{"compound": "ZnSiO2(OH)2", "space_group": "C2", "method": "r²SCAN+D4", "volume per atom [Å3/atom]": 10}
{"compound": "KBaRh3PtBi4", "space_group": "P-1", "system": "(010) slab", "method": "r²SCAN+rVV10", "surface energy γ [J m⁻²]": 0.7}